Calculated properties

Formula  Space group  System  Method  Remark  Result
isolated Ru adatom on the clean (010) surface of NiSi (space group Pnma, shortest axis b)  -  -  RPBE  the same calculation in r2SCAN+rVV10 missed its lab check on metal adatoms; the thin slab distorts; the surface is metastable, as it has a lower form  adatom binding energy relative to the free atom (negative = bound) -6.337 eV
gas-phase dissociation Si(NMe2)3⁺ → Si(NMe2)2⁺ + NMe2  -  -  ωB97M-V//ωB97X-D3(BJ)  not checked against measurements  0 K dissociation energy 4.66 eV
tetragonal LuB₂C₂  No. 127  r2SCAN-relaxed structure  LAK  -  ballistic-limit conductance per cross-sectional area, current crossing the (001) plane 0.536 ×10¹⁵ S/m²; ballistic-limit conductance per cross-sectional area, current crossing the (100) plane 0.492 ×10¹⁵ S/m²; ballistic-limit conductance per cross-sectional area, current crossing the (110) plane 0.494 ×10¹⁵ S/m²; ballistic-limit conductance per cross-sectional area, current crossing the (101) plane 0.495 ×10¹⁵ S/m²; ballistic-limit conductance per cross-sectional area, current crossing the (111) plane 0.495 ×10¹⁵ S/m²
conversion of Ta(NH₃)Cl₂* to Ta(HCl)(NH₂)Cl* on N-terminated ε-TaN(101̄1)  -  -  rev-vdW-DF2  further bonds break past the saddle  dTS(N-H), breaking bond 1.79 angstrom; TS Cl···H distance (bond formation) 1.38 angstrom; magnitude of the TS imaginary frequency with the slab atoms held fixed 297 1/cm; Bader charge on the adsorbate in the transition state (net) 0.37 e; ZPE difference between transition state and initial state -0.18 eV
the gas-phase reaction GeMe3(acac) → GeMe3 + acac  -  acac: acetylacetonato  r2SCAN-D4//PBE0-D3(BJ)  not checked against measurements  BDE at 298 K 308.8 kJ mol⁻¹
gas-phase ion-pair formation e⁻ + MoCpF2 → MoF2⁺ + Cp⁻ + e⁻  -  -  B2GP-PLYP-D3(BJ)//ωB97X-D3(BJ)  not checked against measurements; a ground state's spin is unsure  thermochemical threshold at 0 K 10.61 eV
MoI₄ + SiH₄ → Mo(SiH₃)I₃ + HI (silylation, gas phase)  -  -  transition-state theory with Eckart tunneling on ωB97M-V//ωB97X-D3(BJ)  not checked against measurements  log10 of the fraction of collisions leading to reaction at 100 °C (high-pressure limit) -20.3; log10 of the fraction of collisions leading to reaction at 200 °C (high-pressure limit) -16.5; log10 of the fraction of collisions leading to reaction at 300 °C (high-pressure limit) -14.0; log10 of the fraction of collisions leading to reaction at 400 °C (high-pressure limit) -12.3
dissociation of Si(O)H₂ into Si(O)H and H in the gas phase  -  -  PBE0-D3(BJ)//ωB97X-D3(BJ)  not checked against measurements  BDE at 0 K 3.33 eV
gas-phase dipolar dissociation e⁻ + SnH₂Cl → SnH₂⁺ (ion–neutral complex) + Cl⁻ + e⁻  -  -  PBE0-D3(BJ)//ωB97X-D3(BJ)  not checked against measurements  thermochemical threshold at 0 K 7.16 eV
O_i point defect near the interface of a-SiO₂ on a-InGaZnO₄  -  depth 6.2 Å in a-InGaZnO₄ from interface 2, coordination: 1 In + 1 O + 1 Zn (q = +2), 2 Ga + 1 In + 1 Zn (q = -2)  r²SCAN  one site in one model; the glass itself may hold the carrier; includes a wider rearrangement of the stack; the defect moves or rebonds away from this site; not converged with the cell's size; its depth differs with its charge; the same calculation in HSE06 missed its lab check  (0/-2) charge transition level above the VBM of amorphous InGaZnO₄ 0.99 eV
aqueous conversion of [Ga(C4H4O6)(H2O)4]⁺ (octahedral, singlet, ligand bound by 1 alcohol O and 1 carboxyl O, protonated at alcohol O and carboxyl O) to [Ga(C4H4O6)(H2O)3]⁺ (octahedral, singlet, ligand bound by 1 alcohol OH and 2 carboxyl O, protonated at alcohol O and coordinated alcohol O)  -  balanced by liquid water; ligand, in any protonation state: L-tartrate  LC-ωPBE-D3(BJ)/SMD//B3LYP-D4 with no outer waters  not checked against measurements  change in standard Gibbs free energy at 25 °C -0.3 kJ mol⁻¹
second TS of Si-N bond scission by H₃PO₄ in aqueous solution (Si(OH)₃-NH₂ cluster model of silicon nitride)  -  1 further explicit water, etchant at 1 mol/L, associative path; at this point: Si-N breaks and H transfer  ωB97M-V/SMD//B3LYP-D4  -  Wiberg index of the scissile Si–N bond to the leaving group 0.06; central Si atomic charge (IAO) 1.95 e; q_IAO(leaving N) -0.87 e
CHCHCHCHCC_ads on molybdenum (111)  -  -  rev-vdW-DF2  this method missed its lab check  formation energy referenced to gas-phase CH₄ and H₂ 4.76 eV
β-Ga₂O₃ (space group C2/m) doped with 3.2×10²¹ cm⁻³ Ce (8.33% substitution on the Ga sublattice)  -  neutral dopants periodically arranged on sites with 6-fold oxygen coordination, undoped lattice constants from r2SCAN, SOC omitted  r²SCAN  not checked against measurements; one dopant per cell can't show mixed charge states; dopant states pin the Fermi level, so the carrier count is an estimate  n/ND 0.12
Y/W co-substituted anatase TiO₂ with 2 Y and 1 W on the Ti sublattice per 8 f.u.  -  lowest-energy configuration found, relaxed to zero stress, space group P1, parent anatase axes with a ≤ b, single domain at 0 K and constant strain  r2SCAN+rVV10 with PBEsol's Born charges and ε∞  this method missed its lab check; the anatase cell is partly reconstructed; functionals disagree over twofold along one direction  lowest eigenvalue of ε(0) 15.9; intermediate principal value of the static permittivity tensor 30.9; maximum principal static relative permittivity 39.3
OH adlayer on the Mo/N-terminated β-Mo₂N(001) surface  -  1.08 nm² surface supercell  rev-vdW-DF2  -  work function Φ at 0.9 nm⁻² 4.18 eV; q_Bader per adsorbate (average, 0.9 nm⁻²) -0.60 e; work function Φ at 3.7 nm⁻² 4.47 eV; q_Bader per adsorbate (average, 3.7 nm⁻²) -0.56 e; work function Φ at 5.6 nm⁻² 4.59 eV; q_Bader per adsorbate (average, 5.6 nm⁻²) -0.55 e
GaN  P63mc  inversion domain boundary of the type IDB* on (10-10), under 2% tensile biaxial strain in the plane  HSE06 on r2SCAN geometries  not checked against measurements  planar fault energy 222 mJ/m²
adsorbate-free Ir (111) facet  -  N atom (in H3NSi3; bonded to 3 Si, and to Ir of the surface) of reacted trisilylamine (split into H3NSi3 (on Ir) and 6 × H (on Ir)), θ = 0.98 nm⁻²  r2SCAN ΔSCF on r2SCAN+rVV10 geometries  not checked against measurements; other products may be lower  N 1s CLS relative to N coordinated to 3 Si in an isolated SiH₃(NSi₂H₆) molecule, with the pre-adsorption surface work function added -0.84 eV; nitrogen 1s chemical shift (initial-state part, relative to nitrogen bonded to 3 Si in SiH₃(NSi₂H₆) vapour, after adding the work function of the surface without adsorbates) 2.26 eV; screening contribution to the N 1s binding energy shift with respect to N bound to 3 Si in gaseous SiH₃(NSi₂H₆), with the work function of the adsorbate-free surface added -3.10 eV
gas-phase ion-pair formation e⁻ + CuCp → Cu⁺ + Cp⁻ + e⁻  -  -  CCSD(T)//ωB97X-D3(BJ)  not checked against measurements  thermochemical threshold at 0 K 8.56 eV
gaseous LaF2⁻  -  singlet, anion of: lanthanum difluoride  r2SCAN-D4//ωB97X-D3(BJ)  the ion may have a lower form  ΔE_elec(triplet − singlet) 0.18 eV
gas-phase dissociative electron attachment e⁻ + BMe2(iPr) → BMe(iPr) + CH3⁻  -  -  PBE0-D3(BJ)//ωB97X-D3(BJ)  not checked against measurements  thermochemical threshold at 0 K 4.36 eV
the gas-phase reaction Ta(iBu)Cl4 → TaCl4 + iBu  -  -  CCSD(T)//PBE0-D3(BJ)  -  BDE at 298 K 221.0 kJ mol⁻¹
m-phase HfO₂ (P21/c) containing lanthanum at 6.25% and tantalum at 6.25% of all cations  -  film constrained in plane to the (001) net of the polar phase, biaxially strained by +2%, own lowest-energy orientation, alloy modeled by one Hf₂₈La₂Ta₂O₆₄ SQS  r2SCAN+rVV10  -  average dynamical charge of La, Born (transverse) 4.31 e; average dynamical charge of Hf, Born (transverse) 5.17 e; average dynamical charge of Ta, Born (transverse) 6.23 e; average dynamical charge of O, Born (transverse) -2.59 e
amorphous SiO2 with 4.1 OH per nm²  -  Si atom (in Cl3Si; bonded to 3 Cl, and to O of the surface) of the adsorbed product of the step O-H* + Si(nPr)Cl3 → O-SiCl3* + C3H8, coverage 0.69 per nm²  PBEsol ΔSCF on r2SCAN+rVV10 geometries  not checked against measurements; one small patch, and a learned potential made the glass; the surface is metastable, as it has a lower form; the product may have lower forms  core-level Si 2p3/2 binding-energy shift (relative to Si bonded to C and 3 Cl in gaseous Si(nPr)Cl3) 0.57 eV